Calculated properties

1. Gd_Al at the 180° (10-10) domain wall in wurtzite AlN, the zigzag inversion boundary IDB*, charge 0, one defect per 93 Å² of wall, wall moving held flat: LDA on r2SCAN+rVV10 geometries (remark: not checked against measurements) E_b (wall step through the defect, easier direction) 3.131 eV, energy barrier for the DW to step through the point defect, hard direction of motion 3.242 eV, highest overall energy barrier for domain-wall motion past the defect in the easier direction 3.217 eV, highest overall energy barrier for domain-wall motion past the defect in the harder direction 3.245 eV, total barrier to moving the same area of domain wall with no defect present 2.976 eV
2. substitutional B atom in the top layer of Ru(10-11): r2SCAN+rVV10 on rescaled rev-vdW-DF2 geometries (remark: the same calculation in rev-vdW-DF2 missed its lab check on pure metals) E_subst for B replacing Ru, with μ(B) = E(BH3, gas) − (3/2)E(H2, gas) and μ(Ru) = E(solid Ru) per atom -0.85 eV, solute segregation energy (zero at the corresponding site 4.4 Å deep, negative where this site is more stable) -1.82 eV